Calculated properties

At the r²SCAN level, CdGaSbO5 (space group C2/c, no. 15) shows a calculated direct gap Eg^dir of 2.26 eV and a bandgap calculated with spin–orbit coupling (SOC) of 2.27 eV.
According to HSE, KSrCoCl5 (space group C2/c, no. 15) has a calculated direct gap Eg^dir of 4.76 eV.
At the HSE level, C5H16NO5P (space group P-1, no. 2) shows a calculated direct gap Eg^dir of 7.13 eV and a bandgap calculated with spin–orbit coupling (SOC) of 7.13 eV.
At the GW (G0W0@r²SCAN) level, SrSn3O4 (space group P-62c) shows a calculated direct gap Eg^dir of 2.92 eV, a Z_VBM of 0.78, a quasiparticle weight at the conduction band minimum of 0.80, a bandgap calculated with spin–orbit coupling (SOC) of 2.91 eV and a calculated spin-orbit-corrected direct band-gap energy of 2.91 eV.
According to HSE, CaZn2Ti2O7 (space group Imm2) has a calculated direct gap Eg^dir of 4.85 eV and a bandgap calculated with spin–orbit coupling (SOC) of 4.31 eV.
According to r²SCAN, Ba2YPaO6 (space group C2/m) has a calculated direct gap Eg^dir of 3.88 eV and a bandgap calculated with spin–orbit coupling (SOC) of 3.60 eV.
At the r²SCAN+rVV10 level, Ra3SeS2 (space group P-3m1, no. 164) shows a calculated direct gap Eg^dir of 2.62 eV and a bandgap calculated with spin–orbit coupling (SOC) of 2.42 eV.
According to HSE, Na2Ag2HgCl6 (space group C2/m, no. 12) has a calculated direct gap Eg^dir of 3.09 eV, a bandgap calculated with spin–orbit coupling (SOC) of 2.91 eV and a calculated spin-orbit-corrected direct band-gap energy of 3.06 eV.